First-principles data

When AgRh₃Zn₄ in #123 is calculated with r2SCAN, the imaginary dielectric function ε_2 (interband only) at 0.5 eV is 27, the imaginary dielectric function ε_2 (interband only) at 0.75 eV is 25, the imaginary dielectric function ε_2 (interband only) at 1 eV is 25, the imaginary dielectric function ε_2 (interband only) at 1.25 eV is 24, the imaginary dielectric function ε_2 (interband only) at 1.5 eV is 23 and the imaginary dielectric function ε_2 (interband only) at 2 eV is 17.
When Ag₃AlGaZn in #11 is calculated with r2SCAN, the imaginary dielectric function ε_2 (interband only) at 0.5 eV is 161, the imaginary dielectric function ε_2 (interband only) at 0.75 eV is 103, the imaginary dielectric function ε_2 (interband only) at 1 eV is 62, the imaginary dielectric function ε_2 (interband only) at 1.25 eV is 41, the imaginary dielectric function ε_2 (interband only) at 1.5 eV is 30 and the imaginary dielectric function ε_2 (interband only) at 2 eV is 18.